Simulation summary

Within r2SCAN+rVV10, the neutral Nᵢ defect in MoCo₈ [I4/mmm, tetragonal] (cobalt-rich, 27 atoms/cell) (remark: doubtful: it includes the strain energy of another functional's geometry) is found to have a formation energy of -0.35 eV.
Within HSE06, the neutral Sn_{Si} defect in SnGeSi₂O₈ [P4̄, tetragonal] (24-atom supercell, referenced to the pure elements) is found to have a formation energy of 5.07 eV.